At the DFT (r2SCAN) level, U2Fe3Si5 (Ibam) shows a V/N of 15 Å^3/atom.

According to DFT (r2SCAN), KBPO4F (Cc) has a V/N of 12 Å^3/atom.

According to DFT (r2SCAN), NbNa2SbO6 (R3) has a V/N of 13 Å^3/atom.

According to r²SCAN+U, OsMnYO6 (P312) has a V/N of 12 Å^3/atom.